{"formula": "calcium titanate-type MgAl2O4", "xc": "HSE06", "calculated band gap [eV]": 7.18}
{"formula": "ScAlB2N4", "sg": "Pm", "xc": "r²SCAN", "density [g/cm3]": 3.507, "mean nearest-neighbour (NN) spacing [Å]": 1.680, "cell parameter a [Å]": 4.556, "b-axis lattice constant [Å]": 2.923, "lattice constant c [Å]": 5.318, "lattice parameter β (conventional cell) [°]": 90.52}
{"formula": "AgNiAu3Sn", "sg": "R3m", "xc": "r²SCAN+rVV10", "N(E) within ~0.4 eV of E_F [states/eV per atom]": 0.460}
{"formula": "ordered HgSe0.5S0.5", "sg": "C2/m", "xc": "r²SCAN+SOC", "remark": "doubtful: it includes the strain energy of another functional's geometry", "enthalpy of formation [eV/atom]": -0.18}
{"formula": "ZnLaPt", "sg": "P4/nmm", "xc": "BLYP", "remark": "doubtful: it includes the strain energy of another functional's geometry", "enthalpy of formation [eV/atom]": -0.92}
{"formula": "SrCu2SiS4", "sg": "I-42m", "xc": "SOGGA", "average ε_∞": 7.263, "polarization-averaged long-wavelength refractive index": 2.695}
{"formula": "Ta4Pt3", "sg": "P6/mmm", "case": "on the lattice of Ta4Co3", "xc": "optB86b-vdW", "remark": "doubtful", "N(E) within ~0.2 eV of E_F [states/eV per atom]": 0.450}
{"formula": "LuVS4", "sg": "C2/c", "case": "on the lattice of LuNbS4", "xc": "GGA-PBEsol", "remark": "without LO-TO splitting", "ω_max(Γ) [cm⁻¹]": 397}
{"formula": "Al3N2Sb", "sg": "I-4m2", "xc": "GGA-PBEsol", "remark": "without LO-TO splitting", "ω_max(Γ) [cm⁻¹]": 712}
{"formula": "Ru2Co", "sg": "P6_3/mmc", "xc": "optPBE-vdW", "enthalpy of formation [eV/atom]": 0.24}
{"formula": "CdZn2In2O6", "sg": "R3m", "case": "at 2.5 GPa", "xc": "GGA-PBEsol", "frequency of the lowest Γ-point optical mode (negative values denote imaginary frequencies) [cm⁻¹]": 39.18}
{"formula": "Ti2PdAu3", "sg": "P4mm", "xc": "GGA-PBEsol", "elastic modulus C33 [GPa]": 316.4, "elastic modulus C44 [GPa]": 77.47, "Poisson's ratio from the Hill-averaged bulk and shear moduli": 0.368}
{"formula": "NiPtBr6", "sg": "R-3", "xc": "r²SCAN", "remark": "not the ground state; doubtful", "harmonic mean of the directional hole effective masses [m₀]": 2.332}
{"formula": "Ti3Mo3IrCu", "sg": "R3", "xc": "PET-MAD-S 1.6 (machine-learned potential)", "bulk modulus [GPa]": 183}
{"formula": "La2Cu2GeSn", "sg": "P-6m2", "xc": "r²SCAN", "Hill shear modulus [GPa]": 43.00, "Young's modulus (Voigt–Reuss–Hill average) [GPa]": 108.6, "elastic modulus C11 [GPa]": 151.1, "elastic modulus C12 [GPa]": 52.66, "elastic modulus C13 [GPa]": 50.81, "elastic modulus C33 [GPa]": 94.21}
{"formula": "B6P2AsSb3", "sg": "P3m1", "case": "-0.8% biaxial strain in the (10-10) plane", "xc": "GGA-PBEsol", "calculated band gap [eV]": 0.00}
{"formula": "alpha′-Ag3In", "sg": "Pm-3m", "case": "+1.12% shear strain between [001] and [110]", "xc": "r²SCAN+SOC", "N(E) within ~0.2 eV of E_F [states/eV per atom]": 0.289, "Fermi-surface average of v_F [10⁵ m/s]": 12.59, "ΔE vs. the undeformed cell [meV/atom]": 0.013, "σ_shear [GPa]": 0.166}
{"formula": "Mo3Rh2Ni", "sg": "P-6m2", "xc": "vdW-DF-cx", "N(E) within ~0.2 eV of E_F [states/eV per atom]": 0.947}
{"formula": "RbCdAsBr3Cl3", "sg": "P1", "xc": "HSE06", "elastic Debye temperature θ_D [K]": 128.8}
{"formula": "AuInSn", "sg": "Ima2", "xc": "optPBE-vdW", "N(E) within ~0.2 eV of E_F [states/eV per atom]": 0.454}
{"formula": "Sr3Lu2O5Te", "sg": "P4/mmm", "xc": "HSE06", "enthalpy of formation [eV/atom]": -2.99}
{"formula": "Mg2IrCu3", "sg": "R-3m", "xc": "mBEEF", "enthalpy of formation [eV/atom]": -0.26}
{"formula": "InGa2BAs4", "sg": "R3m", "case": "-1.6% biaxial strain in the (0001) plane", "xc": "HSE06", "ΔE vs. the undeformed cell [meV/atom]": 5.638, "average in-plane stress (σ_xx + σ_yy)/2 (tensile > 0) [GPa]": -2.654}
{"formula": "B2 NiMn", "sg": "Pm-3m", "case": "+3% uniaxial strain along [001]", "xc": "PBEsol+DMFT", "maximum dynamically screened moment of a d shell in the paramagnetic state [μ_B]": 3.632, "largest instantaneous d-shell moment m_inst [μ_B]": 3.765}